At the HSE06@PBE level, the (111) surface plane of vacancy-ordered double perovskite Rb₂TeCl₆ (6.1 Å thick layer) shows a computed Eg (direct) of 3.773 eV.
According to HSE06@PBE, B1 ZnO has a computed Eg (direct) of 3.438 eV. Experiment gives ZnO (wurtzite, P63mc) a band gap of 3.4 eV (300 K).
According to HSE06@PBE, a sheet of SnGeSe2 (space group P21/m) (3 layers) (remark: doubtful: the step to a band edge, which was taken from another method's bands, may not hold here) has a computed Eg (direct) of 1.373 eV.
According to HSE06 hybrid DFT, the (010) surface plane of Ga₂AlAs₂Sb (space group Cm) (8.4 Å thick layer) has a computed Eg (direct) of 1.779 eV.
According to HSE06 hybrid DFT, TiGeO₄ (space group Cmmm) has a computed Eg (direct) of 2.860 eV.
According to PBE+D4, the (110) surface of KI (space group Pm-3m) (15.4 Å film) has a computed Eg (direct) of 3.033 eV. In the lab, bulk KI (rocksalt, Fm-3m) shows a band gap of 6.0 eV.
At the BLYP level, the (001) surface plane of scheelite-type AgReO₄ (11.3 Å thick layer) shows a computed Eg (direct) of 2.142 eV.
At the DFT (PBEsol) level, PtSnSe (space group P2₁3) shows a computed Eg (direct) of 0.701 eV.
At the GLLB-SC level, a two-dimensional (2D) nanosheet of Bi₂Te₃ (space group R3̄m) (2-layer-thick film) shows a computed Eg (direct) of 1.010 eV. When bulk Bi2Te3 (R-3m) is measured, the smallest direct gap is 0.18 eV.
At the DFT (PBE) level, the (001) surface plane of GeSi₃ (space group P2/m) (film thickness: 6.7 Å, termination: H) shows a computed Eg (direct) of 1.159 eV.
At the HSE06 hybrid DFT level, the (0001) surface plane of rh-In₂O₃ (9.7 Å thick layer) shows a computed Eg (direct) of 2.876 eV. As measured, In2O3 (Ia-3) has an optical gap of 3.75 eV (direct, undoped).
At the PBE0@PBE level, the (112̄0) surface plane of wurtzite MgTe (6.8 Å thick layer) shows a computed Eg (direct) of 4.179 eV. As measured, bulk MgTe (β, wurtzite, P63mc) has a band gap of 3.49 eV (direct).